Within vdW-DF2, Hf3ZrCo4Zn4 (space group Cm) (remark: doubtful: it includes the strain energy of another functional's geometry) is found to have an energy relative to the composition-weighted average of ZrCoZn and HfCoZn in their Cmcm forms of 0.125 meV atom⁻¹.